Simulation summary

r2SCAN + transition-state theory with r2SCAN vibrations run on tetragonal W₅Si₃ [I4/mcm], at stoichiometry (remark: this method missed its lab check on diffusion in compounds; leaves out a mechanism that could be faster; a lower path may exist) finished: Arrhenius activation energy of the c-axis mass-transport diffusion coefficient of W (not the tracer coefficient) at 300 °C = 3.50 eV, log10 of the mass-transport (non-tracer) diffusion coefficient of W along the c axis in cm²/s at 100 °C = -48.4, log10 of the mass-transport (non-tracer) diffusion coefficient of W along the c axis in cm²/s at 300 °C = -31.9, log10 of the mass-transport (non-tracer) diffusion coefficient of W along the c axis in cm²/s at 400 °C = -27.4, frequency factor D0 for net transport of tungsten along c, as distinct from tracer diffusion = 0.07 cm²/s, ΔV* for W diffusion ∥ c (net transport, not tracer) = 0.45 atomic volumes
RPBE + transition-state theory with r2SCAN vibrations run on hexagonal Al₅W [P6₃22], at stoichiometry (remark: the same calculation in r2SCAN missed its lab check on diffusion in compounds; a lower path may exist) finished: Arrhenius activation energy of the c-axis mass-transport diffusion coefficient of W (not the tracer coefficient) at 300 °C = 4.83 eV, log10 of the mass-transport (non-tracer) diffusion coefficient of W along the c axis in cm²/s at 100 °C = -64.3, log10 of the mass-transport (non-tracer) diffusion coefficient of W along the c axis in cm²/s at 300 °C = -41.5, log10 of the mass-transport (non-tracer) diffusion coefficient of W along the c axis in cm²/s at 400 °C = -35.2